Computed values

formula	space group	system	functional	remark	γ_surf [J/m²]	expt.
rutile SnO2	-	(0 0 1) surface plane, 4.9 Å slab	optB86b-vdW	doubtful: it includes the strain energy of another functional's geometry	2.31	-
beta-Y2Si2O7	-	(1 1 0) surface plane, 5.4 Å slab	DFT-LDA	doubtful: it includes the strain energy of another functional's geometry	1.48	-
vacancy-ordered double perovskite Cs2SnBr6	-	(1 1 1) surface plane, 18.7 Å slab	GGA-PBE	doubtful: it includes the strain energy of another functional's geometry	0.04	-
PdNiSi	P-62m	(10-10) surface plane, 15.9 Å slab	PET-OMat-S (machine-learned potential)	-	1.67	-
SrPd2As2	P4/nmm	(1 0 0) surface plane, 6.7 Å slab	GGA-PBE	-	0.74	-
InAlPAs	R3m	(11-20) surface plane, 8.2 Å slab	PET-MAD-S 1.6 (machine-learned potential)	-	0.66	-
Cu3Al	P21/m	(0 1 0) surface plane, 6.7 Å slab	r²SCAN	doubtful: it includes the strain energy of another functional's geometry	1.66	-
ZrO2	Pca21	(1 0 0) surface plane, 7.9 Å slab	rigid-ion Morse (force field)	-	2.11	ZrO2 (amorphous): mean surface energy = 0.7 J/m² (surface enthalpy, derived from calorimetric data)
rock-salt AgCl	Fm-3m	(001) surface, 11.1 Å film	r²SCAN	-	0.23	-
AuCuSn2	P-3m1	(11-20) surface plane, 6.3 Å slab	GGA-PBEsol	-	0.92	-
Mn2NiO3	P-3m1	(10-10) surface plane, 8.0 Å slab	rigid-ion Morse (force field)	-	2.45	-
Sc2In2AlN5	C2/m	(1 0 0) surface plane, 13.7 Å slab	GGA-PBE	doubtful: it includes the strain energy of another functional's geometry	2.41	-
Pd2PtCo3O6	C2/m	(1 0 0) surface plane, 6.3 Å slab	DFT-LDA	-	2.50	-
Nb2MoCN2	P-6m2	(11-20) surface plane, 5.9 Å slab	MACE-MPA-0 (machine-learned potential)	-	2.12	-
CsTlClI	P4mm	(1 1 0) surface plane, 10.2 Å slab	r²SCAN	doubtful: it includes the strain energy of another functional's geometry	0.09	-
S phase (MgCuAl2)	-	(0 0 1) surface plane, 7.0 Å slab	r²SCAN	doubtful: it includes the strain energy of another functional's geometry	1.55	-
CaPbB4C4	I422	(1 0 0) surface plane, 8.1 Å slab	MACE-MPA-0 (machine-learned potential)	-	2.17	-
fluorite-type SrF2	-	(1 1 1) surface plane, 6.8 Å slab	GGA-PBE	-	0.34	surface energy = 0.42 J/m² (single crystal, (111) face, cleavage)
Al2GaAs3	P3m1	(11-20) surface plane, 8.0 Å slab	SCAN	doubtful: it includes the strain energy of another functional's geometry	0.82	-
Cd3SeS2	Cmc21	(1 1 0) surface plane, 18.8 Å slab	DFT-LDA	doubtful: it includes the strain energy of another functional's geometry	0.45	-
GaBP2	P3m1	(11-20) surface plane, 7.0 Å slab	GGA-PBEsol	-	0.62	-
TaVO5	P21/m	(010) surface, 9.4 Å film	PET-OMAD-S (machine-learned potential)	-	0.71	-
Ga2AlP3	P3m1	(11-20) surface plane, 5.7 Å slab	DFT-LDA	-	1.08	-
hexagonal GdH3O3	-	(0001) surface plane, 5.4 Å slab	GGA-PBE	-	0.60	-